Computed values

DFT-r2SCAN gives the (0001) surface of hexagonal Sc₅Ge₃ in P6₃/mcm (remark: on (0001), nearest to Sc) a final-state energy for CH₄ dissociation onto adjacent sites (r2SCAN) of -0.65 eV.
DFT-r2SCAN gives the (010) surface of orthorhombic Na₃AlAs₂ in Ibam (remark: on (010), C next to Na, H to As) a final-state energy for CH₄ dissociation onto adjacent sites (r2SCAN) of 1.73 eV.
DFT-r2SCAN predicts that the (001) surface of tetragonal ordered CuIn₀.₅Ga₀.₅S₂ in I4̄2m (remark: on (001), C next to Cu, H to S) has a final-state energy for CH₄ dissociation onto adjacent sites (r2SCAN) of 2.03 eV.
DFT-r2SCAN predicts that the (110) surface of chalcopyrite AgInSe₂ (remark: on (110), nearest to In and Se) has a final-state energy for CH₄ dissociation onto adjacent sites (r2SCAN) of 1.39 eV.
DFT-r2SCAN gives the (100) surface of MgHf3N4 in I4/mmm (remark: on (100), C next to Hf, H to N) a final-state energy for CH₄ dissociation onto adjacent sites (r2SCAN) of 0.69 eV.
DFT-r2SCAN gives the (101̄2) surface of hexagonal YHgIn in P6₃mc (remark: on the In side of (10−12), C next to In and Y, H to Hg and Y) a final-state energy for CH₄ dissociation onto adjacent sites (r2SCAN) of -0.27 eV.
DFT-r2SCAN gives the (110) surface of cubic Rh₂HfAl in Fm3̄m (remark: on (110), next to Hf and Rh) a final-state energy for CH₄ dissociation onto adjacent sites (r2SCAN) of -0.29 eV.
DFT-r2SCAN predicts that the (11-20) surface of MgCdPo2 in R3m (remark: on (11−20), C next to Cd, H to Po) has a final-state energy for CH₄ dissociation onto adjacent sites (r2SCAN) of 1.97 eV.
DFT-r2SCAN predicts that the (331) surface of Mg2CuZn in Fm-3m (remark: on (331), C next to Mg and Zn, H to Cu) has a final-state energy for CH₄ dissociation onto adjacent sites (r2SCAN) of 0.16 eV.
DFT-r2SCAN gives the (110) surface of chalcopyrite AgAlTe₂ (remark: on (110), C next to Al, H to Te) a final-state energy for CH₄ dissociation onto adjacent sites (r2SCAN) of 0.63 eV.
DFT-r2SCAN gives the (102) surface of tetragonal DyNi₄P₃ in P4/mmm (remark: on (102), nearest to Ni) a final-state energy for CH₄ dissociation onto adjacent sites (r2SCAN) of 0.97 eV.
DFT-r2SCAN gives the (112) surface of MgAuZn2 in I4/mmm (remark: on (112), C next to Mg, H to Zn) a final-state energy for CH₄ dissociation onto adjacent sites (r2SCAN) of 1.11 eV.
DFT-r2SCAN predicts that the (110) surface of tetragonal FeAl in P4/mmm (remark: on (110), next to Al and Fe) has a final-state energy for CH₄ dissociation onto adjacent sites (r2SCAN) of 0.18 eV.
DFT-r2SCAN gives the (011) surface of Y3Cu11 in Immm (remark: on (011), next to Cu and Y) a final-state energy for CH₄ dissociation onto adjacent sites (r2SCAN) of -0.20 eV.
DFT-r2SCAN predicts that the (041) surface of Ca5Al2Sb6 in Pbam (remark: on (041), C next to Ca, H to Sb) has a final-state energy for CH₄ dissociation onto adjacent sites (r2SCAN) of 1.11 eV.
DFT-r2SCAN predicts that the (110) surface of tetragonal FeCuAl in P4/nmm (remark: on (110), C next to Al, Cu and Fe, H to Fe) has a final-state energy for CH₄ dissociation onto adjacent sites (r2SCAN) of 0.41 eV.
DFT-r2SCAN predicts that the (100) surface of cubic Mn₅PdS₈ in F4̄3m (remark: on the MnS2 side of (100), C next to Mn, H to S) has a final-state energy for CH₄ dissociation onto adjacent sites (r2SCAN) of 1.60 eV.
DFT-r2SCAN gives the (103) surface of orthorhombic PrNi₅B₂ in Immm (remark: on (103), next to Ni and Pr) a final-state energy for CH₄ dissociation onto adjacent sites (r2SCAN) of -0.29 eV.
DFT-r2SCAN gives the (010) surface of monoclinic Ag₂HgSiTeSe₃ in Cm (remark: on (010), C next to Ag, H to Se) a final-state energy for CH₄ dissociation onto adjacent sites (r2SCAN) of 1.37 eV.
DFT-r2SCAN predicts that the (100) surface of orthorhombic SrO₃ in Aea2 (remark: on (100), next to O) has a final-state energy for CH₄ dissociation onto adjacent sites (r2SCAN) of -1.57 eV.
DFT-r2SCAN predicts that the (100) surface of cubic ordered Hf₀.₇₅Ti₀.₂₅C in Pm3̄m (remark: on the HfTiC2 side of (100), C next to Hf, H to C) has a final-state energy for CH₄ dissociation onto adjacent sites (r2SCAN) of 0.63 eV.
DFT-r2SCAN gives the (100) surface of CaCu4Sn2 in I4/mcm (remark: on (100), C next to Ca and Cu, H to Cu) a final-state energy for CH₄ dissociation onto adjacent sites (r2SCAN) of 0.53 eV.
DFT-r2SCAN gives the (11-20) surface of Sr4ZrO6 in R-3c (remark: on (11−20), C next to Sr, H to O) a final-state energy for CH₄ dissociation onto adjacent sites (r2SCAN) of 0.37 eV.
DFT-r2SCAN predicts that the (010) surface of NdTh2N3 in Fddd (remark: on (010), C next to Th, H to N) has a final-state energy for CH₄ dissociation onto adjacent sites (r2SCAN) of 0.49 eV.
DFT-r2SCAN gives the (10-12) surface of CaTi2N3 in P-3m1 (remark: on (10−12), C next to Ca, H to N) a final-state energy for CH₄ dissociation onto adjacent sites (r2SCAN) of 0.28 eV.
DFT-r2SCAN predicts that the (110) surface of monoclinic BaIr₂Si₂ in P2₁/c (remark: on (110), C next to Ba and Ir, H to Ir) has a final-state energy for CH₄ dissociation onto adjacent sites (r2SCAN) of -0.16 eV.
DFT-r2SCAN gives the (112) surface of tetragonal TaIr₂Zn in I4/mmm (remark: on (112), C next to Ta, H to Ir) a final-state energy for CH₄ dissociation onto adjacent sites (r2SCAN) of -0.16 eV.
DFT-r2SCAN predicts that the (100) surface of monoclinic Na₇Al₂Sb₅ in P2₁/m (remark: on (100), C next to Na, H to Sb) has a final-state energy for CH₄ dissociation onto adjacent sites (r2SCAN) of 1.34 eV.
DFT-r2SCAN predicts that the (001) surface of tetragonal SrO₂ in I4/mmm (remark: on (001), next to O) has a final-state energy for CH₄ dissociation onto adjacent sites (r2SCAN) of -1.59 eV.
DFT-r2SCAN predicts that the (100) surface of ScFeAl in Amm2 (remark: on the Sc side of (100), next to Al and Sc) has a final-state energy for CH₄ dissociation onto adjacent sites (r2SCAN) of -0.17 eV.
DFT-r2SCAN predicts that the (110) surface of AgCd2GaS4 in Pmn21 (remark: on (110), C next to Cd, H to S) has a final-state energy for CH₄ dissociation onto adjacent sites (r2SCAN) of 1.52 eV.
DFT-r2SCAN gives the (010) surface of orthorhombic HfPtZn₂ in Cmcm (remark: on (010), C next to Zn, H to Hf and Pt) a final-state energy for CH₄ dissociation onto adjacent sites (r2SCAN) of 0.75 eV.